First-principles data

Within HSE06 on r²SCAN geometries, a Zn atom (neighbours O at 1.93, 1.97, 1.99 and 2.07 Å; H at 1.81 Å; nearest metal Zn at 2.80 Å; 1.81 Å from the defect) at an O vacancy holding two H (charge +1; as two H on metals; the missing O was bonded to 1 Ga and 3 Zn; nearest metals Zn at 1.8 Å, Zn at 1.9 Å, Zn at 2.6 Å, Ga at 3.1 Å and In at 3.4 Å) in a-InGaZnO$_{4}$ (remark: a learned potential made the glass; the structure isn't a minimum in HSE06; this form is never the stable one in HSE06) is found to have a s-channel spin population in the atom's projector augmented-wave sphere of -0.010 electrons, a p-projected spin density integrated over the atomic PAW sphere of -0.002 electrons and a d-orbital spin population in the atom's PAW sphere of 0.056 electrons.
Within HSE06, P on Si's site next to interstitial O in alpha-quartz SiO2 (P3221) (charge 0, spin 1/2, about C2 symmetry, nucleus: P with 5 O at 1.57 to 1.65 Å, part of the defect, 1.57 Å from the atom with the most spin) is found to have a ∫(ρ↑ − ρ↓) dV over the atom's Voronoi cell of -0.023 electrons, a net s-electron spin within the atom's projector augmented-wave sphere of -0.006 electrons, a p-projected spin magnetization within the atom's PAW sphere of -0.015 electrons and a d-orbital spin population in the atom's PAW sphere of -0.010 electrons.